r2SCAN+rVV10 run on Zr2S3Te (P3m1) finished: lowest optical phonon frequency at Γ (imaginary shown as negative) = 26.28 cm^-1